We ran transition-state theory on HSE06-D3(BJ)//r²SCAN+rVV10 with a ωB97M-V cluster correction on the reaction O-InMe(dmp)* + NH3 → O-In(NH2)(dmp)* + CH4 (co-reactant's ligand exchange; following O-H* + InMe2(dmp) → O-InMe(dmp)* + CH4; the grafted In is bonded to one O of the surface; dmp = 3-dimethylaminopropyl) on α-cristobalite SiO2(101) surface with 4.9 single silanol groups/nm² (simulation box cross-sectional area: 1.63 nm2) (remark: r2SCAN+rVV10 missed its lab check on barriers; a higher saddle may lie on the way) and found that its log10 of the barrier-crossing rate in s⁻¹ per vacant site from the gas phase at 100 °C and 1 Torr is -8.0, its log10 of the barrier-crossing rate in s⁻¹ per vacant site from the gas phase at 200 °C and 1 Torr is -5.9, its log10 of the barrier-crossing rate in s⁻¹ per vacant site from the gas phase at 300 °C and 1 Torr is -4.5, its log10 of the barrier-crossing rate in s⁻¹ per vacant site from the gas phase at 400 °C and 1 Torr is -3.5, its log_10 k(100 °C) for barrier crossing by the adsorbed reactant (k in s⁻¹) is -5.4 and its log_10 k(200 °C) for barrier crossing by the adsorbed reactant (k in s⁻¹) is -1.7.
When the etch step (*Si)3SiCl + HF(g) → (*Si)2SiClF + *SiH (HF breaking the Si-Si back bond) on slab of Si(111) whose top-layer atoms are each capped with one H (simulation box with 1.15 nm² in-plane area) is calculated with transition-state theory on rev-vdW-DF2//r²SCAN+rVV10 (remark: r2SCAN+rVV10 missed its lab check on barriers; other bonds change too), the log₁₀ of the barrier-crossing rate (s⁻¹ per free site) from the gas phase at 25 °C and 1 Torr is -23.5, the log₁₀ of the barrier-crossing rate (s⁻¹ per free site) from the gas phase at 250 °C and 1 Torr is -12.1, the log₁₀ of the barrier-crossing rate (s⁻¹ per free site) from the gas phase at 600 °C and 1 Torr is -5.9, the log10 of the forward rate constant (s⁻¹) at 25 °C, starting from the adsorbed reactant is -17.7 and the log10 of the forward rate constant (s⁻¹) at 250 °C, starting from the adsorbed reactant is -5.0.